DFT results

A surface Si atom (bonded to 3 Si, and to In of the adsorbate; 0.1 Å below the adsorbate-free surface's top heavy atom) beside intact adsorbed InMe3 on clean Si(100)-p(2×2) surface with asymmetric dimers (areal coverage of 0.85 per square nanometer) was studied in r2SCAN+rVV10 (remark: at best metastable, as a reacted form is lower), where its shortest bond length Si-Si equals 2.31 Å, its longest bond length Si-Si equals 2.38 Å and its bond length Si-In (to the adsorbate) equals 2.83 Å.